Simulation summary

We ran DFT-r2SCAN on the (011) twin boundary of MnP-structure NiSi doped with O on an interstitial site (one solute atom per 0.66 nm²) (remark: not checked against measurements) and found that its segregation energy from its most stable form, which pushes one Ni off its site into an interstice, in bulk NiSi (negative if bound) (most stable site) is -0.48 eV. When the F_i-F_i complex in CaF2 (Fm-3m) (in its lowest form at each charge) is calculated with HSEsol (remark: the supercell may bias an open shell's anisotropy; not checked against measurements), the slope of the formation energy with tensile biaxial strain in the (001) plane (charge 0, minimum over orientations) is -136 meV/%, the slope of the formation energy with tensile biaxial strain in the (001) plane (charge 0, maximum over orientations) is -99 meV/%, the slope of the formation energy with tensile strain under uniaxial stress along [110] (charge 0, minimum over orientations) is -59 meV/% and the slope of the formation energy with tensile strain under uniaxial stress along [110] (charge 0, maximum over orientations) is -13 meV/%. When Sn on Ga's site with added H near the interface of amorphous Al2O3 on β-Ga2O3(-201) (0.5 Å into the β-Ga2O3 from interface 1) is calculated with DFT-HSE06 (remark: one site in one model; this method missed its lab check), the isotropic Sn-119 hyperfine coupling of the atom with the most spin (charge state +1) is -16951.4 MHz. When Nb_Al in Al7BN8 (Cm) (an ordered alloy, on the 4b site with 4 N neighbours at a mean 1.90 Å) is calculated with r2SCAN with HSE06 band edges, the zero phonon line (hole capture at charge +1) is 2.95 eV, the relaxation energy (hole capture at charge +1) is 1.16 eV, the mean phonon energy (hole capture at charge +1) is 69 meV, the lower bound on the Huang Rhys factor (hole capture at charge +1) is 16.8, the classical barrier to nonradiative capture (hole capture at charge +1) is 0.69 eV and the emission width at 300 K (hole capture at charge +1) is 0.71 eV. When near-interface W_Ga plus H in an a-HfO2/a-InGa3Zn2O8 stack (1.5 Å into the amorphous InGa3Zn2O8 from interface 1) is calculated with DFT-r2SCAN (remark: one site in one model; includes a wider rearrangement of the stack; not checked against measurements), the passivation reaction energy (negative if exothermic) exchanging atoms with H2 molecules (Fermi level at mid-gap of amorphous InGa3Zn2O8) is -2.24 eV. When the reaction Hf(N(CH3)2)(NH3)(Cp)* → Hf(N(CH3)2)(NH2)(Cp)* + H* on Hf/N-terminated HfN(100) is calculated with harmonic transition-state theory on r2SCAN+rVV10//rev-vdW-DF2 (remark: the same calculation in rev-vdW-DF2 missed its lab check on barriers; the barrier may be too low, as DFT didn't follow the whole path), the log10 of the forward rate constant in s⁻¹ (200 °C) is 9.3, the log10 of the forward rate constant in s⁻¹ (300 °C) is 10.0, the log10 of the forward rate constant in s⁻¹ (400 °C) is 10.4 and the log10 of the backward rate constant in s⁻¹ (300 °C, per site at unit coverages) is -9.0. When the Ge_Ga-Mn_Ga complex in hexagonal GaN (charge 0, spin 5/2, about C1 symmetry, nucleus: Ge with 4 N at 1.83 to 1.89 Å, part of the defect, 3.21 Å from the atom with the most spin) is calculated with r2SCAN on HSE06 geometries (remark: the isotropic part lacks core polarization), the isotropic ⁷³Ge hyperfine coupling a is -2.25 MHz and the axial ⁷³Ge hyperfine coupling b (A∥ = a + 2b) is -0.07 MHz. We ran RPBE//rev-vdW-DF2 on the dissociation of adsorbed MoO2I into adsorbed MoOI and O on Mo(111) (remark: this method puts whole depositions too far uphill; a pose with a barely broken bond is lower) and found that its reaction energy (each species adsorbed separately) is 0.15 eV. When an O atom (bonded to 2 Ga and 1 Zn at 1.83 to 1.94 Å) in non-crystalline Ga-Zn oxide of metal composition Ga:Zn = 5:1 (defect-free, quenched sample 4) is calculated with HSE06 on r2SCAN geometries (remark: such values missed their lab check; a learned potential made the glass), the quadrupole coupling C_Q of ¹⁷O is 4.98 MHz. We ran r2SCAN+rVV10 on AlN in the flat-layer P6_3/mmc-type hexagonal structure (planarity imposed), with Mg on 8.33% and Zr on 8.33% of cation sites (clamped to the wurtzite phase's (0001) plane at +1% biaxial strain, one quasi-random Al40Mg4Zr4N48 cell) (remark: the same calculation in HSE06 missed its lab check) and found that its theoretical band gap (counting any defect levels) is 2.00 eV. We ran transition-state theory on r2SCAN+rVV10 with PBEsol's prefactor on an individual In atom on the (0001) surface of Zr (remark: this method missed its lab check on barriers; the slab's magnetism may be an artefact; only a scale, as the barrier is under 3 kT) and found that its rate per path of hopping in the easiest direction (250 °C) is 1.5e+11 s⁻¹ and its rate per path of hopping in the easiest direction (400 °C) is 2.6e+11 s⁻¹. When an In atom (with a share of the trapped electrons; neighbours O at 2.05, 2.25 and 2.35 Å; H at 2.23 Å; nearest metal In at 2.91 Å; 1.71 Å from the defect) at an O vacancy with one H 2.6 Å away (charge -1; as H on metal; the missing O was bonded to 3 In and 1 Ga; the metals nearest to the vacant site are In at 1.7 Å, Ga at 2.2 Å, In at 2.2 Å, Ga at 2.5 Å and Ga at 3.5 Å) in non-crystalline In-Ga oxide of metal composition In:Ga = 2:1 is calculated with DFT-r2SCAN (remark: such values missed their lab check, which had only other elements; a learned potential made the glass; metals trap two of the electrons, and in HSE06 such forms are almost never as stable as charge +1), the quadrupole coupling C_Q of ¹¹⁵In is -435 MHz and the field-gradient asymmetry η is 0.79. We ran DFT-PBEsol on perovskite SrHfO3 with 1 W for Hf and 1 Sr vacancy in 8 formula units (lowest arrangement found, stress-free, space group P1, pseudocubic axes a ≤ b ≤ c, single domain at 0 K and fixed strain) (remark: the same calculation in r2SCAN+rVV10 missed its lab check; the cell is polar, so this may be a frozen ferroelectric's response) and found that its mean static permittivity is 39.0, its static permittivity along a is 44.1, its static permittivity along b is 39.2 and its static permittivity along c is 33.8. We ran r2SCAN ΔSCF on HSE06 geometries on an O atom (bonded to 3 Zr at 2.02 to 2.15 Å; 2.8 Å from the defect's centre; 4.3 Å into the amorphous ZrO2 from the interface) at an O vacancy (charge +2; 5.6 Å into the amorphous ZrO2 from the interface) in a stack of amorphous Al2O3 capped with amorphous ZrO2 (remark: atoms' shifts narrowly missed their lab check; one small model of the interface; includes a wider rearrangement of the stack) and found that its core-level O 1s binding-energy shift (relative to the mean line inside the amorphous ZrO2 without the defect) is 0.13 eV. When an unsupported (0001) nanosheet of 6 cation layers taken from the wurtzite polymorph of ZnO (P6_3mc) (2×2 cell, with 3 × (NH2⁻ added on the positive face and H⁺ added on the negative face) per 36 Å² cell) is calculated with r2SCAN+rVV10 (remark: not checked against measurements; the relaxation didn't fully converge), the mean bond length of NH2 bound to 2 cations (at the polarization's positive face) is 2.08 Å, the mean Bader charge of NH2 bound to 2 cations (at the polarization's positive face) is -0.53 e, the mean bond length of O bound to 4 cations (at the polarization's positive face) is 2.02 Å and the mean Bader charge of O bound to 4 cations (at the polarization's positive face) is -1.23 e. We ran LAK ΔSCF on r2SCAN geometries on a Ga atom (with a share of the trapped electrons; neighbours O at 1.88, 1.89 and 1.90 Å; nearest metal In at 2.73 Å; 1.61 Å from the defect) at an O vacancy (charge 0; the missing O was bonded to 2 In and 1 Ga; nearest metals Ga at 1.6 Å, In at 1.8 Å, In at 2.5 Å, In at 3.3 Å and In at 3.5 Å) in amorphous indium gallium zinc oxide with an atomic ratio of In:Ga:Zn = 4:1:1 (remark: not checked against measurements; a learned potential made the glass) and found that its core-level Ga 2p binding-energy shift (relative to its element's mean in the defect-free film) is -0.52 eV.